Crystal; System; Functional; Remark; Ea from the adsorbed reactant [eV]
decomposition of adsorbed MoO(CH3)Cl3 to adsorbed MoOCl3 and adsorbed CH3 on the Mo(111) surface; -; optB88-vdW//rev-vdW-DF2; "the same calculation in rev-vdW-DF2 missed its lab check; only an estimate, as no saddle converged; a reactant or product has no intact minimum; further bonds break past the saddle"; 0.97
reaction Ru(hfac)2* → Ru(CF3C(O)CC(CF3)O)(hfac)* + H* on Ru(0001); hfac: hexafluoroacetylacetonate; r2SCAN+rVV10//rev-vdW-DF2; the same calculation in rev-vdW-DF2 missed its lab check; 1.53
the reaction CH3CH2CH2* → CH3CHCH2* + H* on Ni/Si-terminated NiSi(111); -; optB88-vdW//rev-vdW-DF2; "the same calculation in rev-vdW-DF2 missed its lab check; the barrier may be too low, as DFT didn't follow the whole path"; 1.44
CH3CH2CH2CH2(ads) → CH3CH2CH2CH(ads) + H(ads) on the Ir(211) surface; -; r2SCAN+rVV10//rev-vdW-DF2; the same calculation in rev-vdW-DF2 missed its lab check; 0.06